First-principles data

According to DFT (PBEsol), the band of the rock of CH3 bonded to Si (mixed with the wag of SiH2 bonded to C and Ge; 2 modes per cell) at the reacting site after the step SiH3CH3(g) → SiH2CH3* + H* (at neighbouring atoms of two dimers in one row (bare Ge and bare Ge)) on clean Si(001)-2×1 (2.4 nm² cell) (remark: not checked against measurements; the product may have lower forms; rough, from few k-points) has a sum of the two in-plane components of the infrared intensity per cell of 250 km/mol.
According to DFT (PBEsol), the band of the Si-O stretch of OH bonded to Si (mixed with the motion of the slab's own bonds; 2 modes per cell) at the reacting site after the step Hf-O-H* + SiCl4 → Hf-O-SiCl3* + HCl (earlier: HfCl4 binds at O-H and loses Cl as HCl, then H2O replaces the grafted group's Cl with OH, releasing HCl (three times)) on α-cristobalite SiO₂(101) surface with 4.9 single silanol groups per nm² (1.6 nm² per periodic cell) (remark: not checked against measurements; a dipole slope is far from the other methods'; the product may have lower forms; rough, from few k-points) has a sum of the two in-plane components of the infrared intensity per cell of 120 km/mol.